Computed values

| Formula | Space group | Case | Method | Lattice parameter a [angstrom] | Unit-cell edge length b [angstrom] | c [angstrom] | Mean distance between the dopant and its 12 nearest neighbours [angstrom] | Relative change in volume per atom [%] |
|---|---|---|---|---|---|---|---|---|
| Fe3Co4Ni5 | Pm | ruthenium-on-cobalt substitution (next to 3 Co, 4 Fe and 5 Ni), 1 in 8 | GGA-PBEsol | 4.933 | 3.523 | 7.795 | 2.499 | 1.260 |